Calculated properties

crystal & symmetry & functional & result \\
\hline
Sc3Pt4Sn4 & Immm & r²SCAN & cell volume per atom 20 Å3/atom \\
ZrIr3 & P6_3/mmc & r²SCAN & L* 79; CIELAB a* (+ red, − green) 3; b* (CIELAB color) 1; C*_ab 3 \\
CaLuF5 & C2/c & r2SCAN shifted to the HSE06 gap & principal refractive index at 589 nm (41° from a) 1.53; refractive index along the b axis at 589 nm 1.55; refractive index (589 nm, 45° from c) 1.55 \\
Y3Ge2S & Immm & r²SCAN & orbital-resolved DOS at E_F for Y 4d (eV⁻¹ per Y atom) 0.34; orbital-resolved DOS at E_F for Ge 4s (eV⁻¹ per Ge atom) 0.006; orbital-resolved DOS at E_F for Ge 4p (eV⁻¹ per Ge atom) 0.64; orbital-resolved DOS at E_F for S 3p (eV⁻¹ per S atom) 0.076 \\
C20H16N4O4 & P-1 & r2SCAN+rVV10 & shortest H–N distance 1.05 angstrom; shortest C–H distance 1.08 angstrom; shortest C–O distance 1.25 angstrom; shortest C–N distance 1.34 angstrom; first-neighbor distance r(C–C) 1.37 angstrom \\
CaRu2GeAs & I4mm & r²SCAN & L* 73; CIELAB a* (+ red, − green) 0.00; b* (CIELAB color) 6; C*_ab 6 \\
Ti2VGa3 & Immm & r²SCAN & net magnetization 0.0 μB per atom \\
Ca7Ge2NbN9 & P2_1/m & r²SCAN & energy above the ground-state hull 0.0 meV/atom; atomisation energy per atom 4.88 eV atom⁻¹; volumetric mass density 3.87 g/cm³ \\